According to r2SCAN meta-GGA, BaAlGaSe4 [Ama2] has a crystallographic density Dx of 4.445 g/cm³, an average distance from each atom to its closest neighbor of 2.540 Å, a unit-cell parameter a of 11.49 Å, a b of 11.44 Å, a c-axis lattice parameter of 6.251 Å and an average distance from Ga to its 4 nearest neighbors of 2.425 Å.
At the MACE-MPA-0 (machine-learned potential) level, a neutral Hf vacancy (site 3 of 3) in Hf5Ga2N3 [R-3m] (40-atom cell, from the pure elements) shows an E_form of 2.35 eV.
At the DFT (PBEsol) level, a neutral La vacancy in La2Y3ScTe6 [P-1] (36-atom cell, from the pure elements) shows an E_form of 1.23 eV.
According to DFT (PBEsol), CdZn3Se2Te2 [Cm] (remark: without LO-TO splitting) has a top zone-centre optical mode of 210 cm⁻¹.
According to r2SCAN meta-GGA, Co11Si5 [Pm-3m] (remark: doubtful) has an element-resolved orbital moment for the most magnetic element of 0.034 μ_B.
At the DFT (PBEsol) level, SrSn2Te3 [P-3m1] shows a formation energy from the elements of -0.73 eV per atom.
At the DFT (PBEsol) level, a lutetium atom occupying an yttrium lattice site in MgYAg6 [C2/m] (1 in 4) shows a N(E) within ~0.4 eV of EF of 0.377 states/eV per atom.
According to HSE06 hybrid DFT, BaPtPdIn2 [P4/nmm] has a N(E) within ~0.4 eV of EF of 0.459 states/eV per atom.
At the MS0 level, a (100)-oriented film of V2WSi2 (about 10 Å thick (on the ordered crystal's own axes)) shows a N(E) within ~0.2 eV of EF of 0.644 states/eV per atom.
According to MACE-MPA-0 (machine-learned potential), the (110) face of ScNi2Zn [P4/mmm] (6.6 Å film) has a surface energy γ of 1.19 J/m^2.
At the HSE06 hybrid DFT level, the (110) face of Mn4CoAl5 [P4/mmm] (7.8 Å film) shows a calculated band gap of 0.00 eV.
At the DFT (PBEsol) level, the (11-20) face of SrCu2Sn [R-3m] (4.4 Å film) shows a surface energy γ of 0.89 J/m^2.
At the HISS level, ordered InP0.5Sb0.5 [Pm] shows a calculated largest gap near EF of 0.585 eV and a calculated HOMO-LUMO energy gap ΔEHL of 0.585 eV.
At the r2SCAN meta-GGA level, an iron atom occupying a titanium lattice site in L12 TiPt3 [Pm-3m] (1 in 8) (remark: doubtful) shows an energy of substitution of 2.05 eV.
According to PET-MAD-S 1.6 (machine-learned potential), a neutral magnesium vacancy defect (4-fold site) in Mg6YAg4 [P-6m2] (33-atom cell, from the pure elements) has an E_form of 1.07 eV.
At the DFT (PBEsol) level, the (100) surface of IrCuZnGa [I-4m2] (5.7 Å film) shows a surface energy γ of 1.72 J/m^2.
At the DFT (PBEsol) level, the (010) face of Hf2RuSi2 [C2/m] (6.0 Å film) shows a N(E) within ~0.2 eV of EF of 0.977 states/eV per atom.
According to PBEsol+U, a selenium atom occupying a fluorine lattice site in a sheet of uranium difluoride dioxide (1 in 14) has a calculated largest gap near EF of 2.371 eV and a calculated HOMO-LUMO energy gap ΔEHL of 0.363 eV.
At the WC level, the (010) face of Li4CuNCl2 [Immm] (14.7 Å film) (remark: doubtful: the smearing may have much effect on the result) shows an electron affinity of 1.70 eV.
According to DFT (PBEsol), a neutral indium vacancy defect (site 3 of 3) in In3GaS4Te2 [Cm] (30-atom cell) has a N(E) within ~0.4 eV of EF of 0.156 states/eV per atom.
At the HISS+SOC level, an antimony atom occupying a titanium lattice site in TiCr2 [Fd-3m] (25% Sb) shows a N(E) within ~0.4 eV of EF of 0.359 states/eV per atom.
At the SevenNet-l3i5 (machine-learned potential) level, TlHgInBr5Cl [P1] shows a modulus of rigidity (Hill average) of 3.97 GPa, an E_Hill of 10.49 GPa, a highest Γ-point phonon frequency of the simulation cell of 249.5 cm⁻¹, a VRH Poisson's ratio of 0.320, a polycrystalline longitudinal elastic wave velocity vl of 1.770 km s⁻¹ and a transverse elastic wave velocity in the polycrystal of 0.911 km s⁻¹.
According to DFT-LDA, a (001)-oriented film of TiPtAu (about 8 Å thick (on the ordered crystal's own axes), with Ag for the outermost Au) has a work function Φ of 4.93 eV.
According to DFT (PBEsol), the (110) face of Ti4CrPd3 [P4/mmm] (10.3 Å film) has a surface energy γ of 2.08 J/m^2.